Task: estimate the PBE result for a neutral Ge monovacancy (VGe) in PbGe (F4̄3m, no. 216) (supercell size: 32 atoms).
Answer: mean outward displacement of first-shell atoms from the defect site -0.430 Å and largest host-atom relaxation distance 0.430 Å

Q: What does PBE give for a neutral Rh vacancy in RhPb2 (I4/mcm) (24-atom cell)?
A: The mean outward displacement of first-shell atoms from the defect site is 0.012 Å and the largest host-atom relaxation distance is 0.050 Å.

Task: estimate the PBEsol result for neutral Ni on the In site (NiIn) in InNi₂La₂ (P4/mbm, no. 127) (supercell size: 30 atoms).
Answer: mean outward displacement of first-shell atoms from the defect site -0.065 Å and largest host-atom relaxation distance 0.180 Å

Task: estimate the PBEsol result for a neutral Zn vacancy (site 2 of 5) in MgZn5Te6 (P1) (24-atom cell).
Answer: mean outward displacement of first-shell atoms from the defect site -0.184 Å and largest host-atom relaxation distance 0.229 Å

Task: estimate the PBE result for a neutral Ta monovacancy (VTa) (3-fold site) in NbTa₂CN₂ (P1, no. 1) (supercell size: 36 atoms).
Answer: mean outward displacement of first-shell atoms from the defect site 0.137 Å and largest host-atom relaxation distance 0.194 Å

Q: What does PBE give for a neutral Zn monovacancy (VZn) in ZnMg₃O₄ (R3̄m, no. 166) (supercell size: 32 atoms)?
A: The mean outward displacement of first-shell atoms from the defect site is 0.084 Å and the largest host-atom relaxation distance is 0.098 Å.

Q: What does PBEsol give for a neutral Cu monovacancy (VCu) (8-fold site) in AlCu₂Ag₂ (I4mm, no. 107) (supercell size: 25 atoms)?
A: The mean outward displacement of first-shell atoms from the defect site is -0.182 Å and the largest host-atom relaxation distance is 0.256 Å.

Q: What does PBE+D3(BJ) give for neutral Se on the S site (SeS) in W₂SSe₃ (P3m1, no. 156) (supercell size: 24 atoms)?
A: The mean outward displacement of first-shell atoms from the defect site is 0.027 Å and the largest host-atom relaxation distance is 0.027 Å.

Task: estimate the PBE result for neutral Mo on the Al site (MoAl) (site 5 of 5) in Al₁₀MoW (P312, no. 149) (supercell size: 36 atoms).
Answer: mean outward displacement of first-shell atoms from the defect site -0.019 Å and largest host-atom relaxation distance 0.035 Å

Task: estimate the LDA result for a neutral Ge vacancy (next to 2 Pd, 4 Pt and 2 Si) in PtPdGeSi (Pm) (32-atom cell).
Answer: mean outward displacement of first-shell atoms from the defect site -0.033 Å and largest host-atom relaxation distance 0.110 Å

Q: What does PBE give for a neutral Sb vacancy in half-Heusler YPdSb (F-43m) (24-atom cell)?
A: The mean outward displacement of first-shell atoms from the defect site is 0.099 Å and the largest host-atom relaxation distance is 0.099 Å.

Q: What does r2SCAN give for a neutral C vacancy (next to 1 Nb, 1 Ta and 4 Ti) in TiTaNbC3 (I4mm) (30-atom cell)?
A: The mean outward displacement of first-shell atoms from the defect site is 0.127 Å and the largest host-atom relaxation distance is 0.162 Å.

Q: What does PBE give for a neutral La vacancy (site 2 of 2) in La2TiBiO6 (R3) (30-atom cell)?
A: The mean outward displacement of first-shell atoms from the defect site is 0.344 Å and the largest host-atom relaxation distance is 1.438 Å.

Task: estimate the r2SCAN result for a neutral O monovacancy (VO) (site 2 of 10) in ScYSiO₅ (C2, no. 5) (supercell size: 32 atoms).
Answer: mean outward displacement of first-shell atoms from the defect site 0.025 Å and largest host-atom relaxation distance 0.067 Å

Task: estimate the PBEsol result for a neutral Mg monovacancy (VMg) (site 3 of 3) in ZnCdMg₆O₈ (P4/mmm, no. 123) (supercell size: 32 atoms).
Answer: mean outward displacement of first-shell atoms from the defect site 0.146 Å and largest host-atom relaxation distance 0.163 Å

Task: estimate the r2SCAN result for a neutral Co monovacancy (VCo) (site 2 of 2) in Co₆NbTa (P6̄m2, no. 187) (supercell size: 24 atoms).
Answer: mean outward displacement of first-shell atoms from the defect site -0.012 Å and largest host-atom relaxation distance 0.087 Å

Task: estimate the PBEsol result for a neutral C vacancy in rock-salt HfC (Fm-3m) (32-atom cell).
Answer: mean outward displacement of first-shell atoms from the defect site 0.075 Å and largest host-atom relaxation distance 0.075 Å

Q: What does PBEsol give for a neutral Ba monovacancy (VBa) in CuBaF₄ (Cmc2₁, no. 36) (supercell size: 24 atoms) (remark: doubtful)?
A: The mean outward displacement of first-shell atoms from the defect site is 0.148 Å and the largest host-atom relaxation distance is 0.283 Å.

Q: What does PBE give for a neutral O monovacancy (VO) (next to 1 Ge and 2 Sn) in Sn₂SiGeO₈ (Immm, no. 71) (supercell size: 24 atoms)?
A: The mean outward displacement of first-shell atoms from the defect site is -0.071 Å and the largest host-atom relaxation distance is 0.092 Å.

Q: What does PBE give for neutral Ga on the Al site (GaAl) (next to 1 N) in Al₂Ga₃N₂P₃ (Cm, no. 8) (supercell size: 30 atoms)?
A: The mean outward displacement of first-shell atoms from the defect site is 0.026 Å and the largest host-atom relaxation distance is 0.026 Å.

Task: estimate the PBEsol result for a neutral P monovacancy (VP) (site 3 of 4) in Al₂Ga₃P₄As (Cm, no. 8) (supercell size: 30 atoms).
Answer: mean outward displacement of first-shell atoms from the defect site -0.226 Å and largest host-atom relaxation distance 0.298 Å

Task: estimate the PBEsol result for a neutral Ti monovacancy (VTi) in TaTiC₂ (R3̄m, no. 166) (supercell size: 32 atoms).
Answer: mean outward displacement of first-shell atoms from the defect site 0.052 Å and largest host-atom relaxation distance 0.067 Å

Task: estimate the PBE result for a neutral O monovacancy (VO) (next to 2 Hf and 1 Zr) in TiZrHf₂O₈ (Pm, no. 6) (supercell size: 24 atoms).
Answer: mean outward displacement of first-shell atoms from the defect site -0.004 Å and largest host-atom relaxation distance 0.092 Å

Task: estimate the r2SCAN result for neutral As on the Sb site (AsSb) (site 3 of 3) in Al₂AsSb (P3m1, no. 156) (supercell size: 48 atoms).
Answer: mean outward displacement of first-shell atoms from the defect site -0.132 Å and largest host-atom relaxation distance 0.185 Å

Task: estimate the PBE result for a neutral Zr monovacancy (VZr) (site 1 of 4) in Zr₄HfC₂N₃ (Cm, no. 8) (supercell size: 30 atoms).
Answer: mean outward displacement of first-shell atoms from the defect site 0.112 Å and largest host-atom relaxation distance 0.128 Å

Task: estimate the PBEsol result for a neutral Sb monovacancy (VSb) (site 4 of 4) in Al₃AsSb₂ (P3m1, no. 156) (supercell size: 36 atoms).
Answer: mean outward displacement of first-shell atoms from the defect site -0.542 Å and largest host-atom relaxation distance 0.946 Å

Task: estimate the PBEsol result for a neutral Ti monovacancy (VTi) in tetragonal TiPbO₃ (supercell size: 30 atoms) (remark: doubtful).
Answer: mean outward displacement of first-shell atoms from the defect site 0.328 Å

Q: What does PBEsol give for neutral Si on the Pt site (SiPt) (next to 6 Si and 4 Ti) in PtTiSi₂ (Pm, no. 6) (supercell size: 32 atoms)?
A: The mean outward displacement of first-shell atoms from the defect site is 0.004 Å and the largest host-atom relaxation distance is 0.253 Å.

Q: What does PBEsol give for a neutral Si monovacancy (VSi) (site 2 of 2) in Ti₃HfBe₄Si₄ (P2/m, no. 10) (supercell size: 24 atoms)?
A: The mean outward displacement of first-shell atoms from the defect site is -0.190 Å and the largest host-atom relaxation distance is 0.210 Å.

Q: What does PBEsol give for a neutral Al monovacancy (VAl) (next to 8 Al and 5 Ni) in Al₅Ni₂ (C2/m, no. 12) (supercell size: 28 atoms)?
A: The mean outward displacement of first-shell atoms from the defect site is -0.048 Å and the largest host-atom relaxation distance is 0.519 Å.

Q: What does r2SCAN give for a neutral In monovacancy (VIn) in InSc₂N₃ (I4/mmm, no. 139) (supercell size: 30 atoms)?
A: The mean outward displacement of first-shell atoms from the defect site is 0.139 Å and the largest host-atom relaxation distance is 0.165 Å.

Task: estimate the PBE result for a neutral N monovacancy (VN) (site 8 of 8) in SnGe₂Si₃N₈ (Pm, no. 6) (supercell size: 28 atoms).
Answer: mean outward displacement of first-shell atoms from the defect site 0.017 Å and largest host-atom relaxation distance 0.043 Å